Calculated properties

Task: estimate the HISS result for calcite-type GaBO3 in R-3c (at the r2SCAN geometry).
Answer: computed minimum vertical gap between the valence and conduction bands 7.52 eV

Task: estimate the HSEsol result for SbSeI in Pnma.
Answer: computed minimum vertical gap between the valence and conduction bands 2.00 eV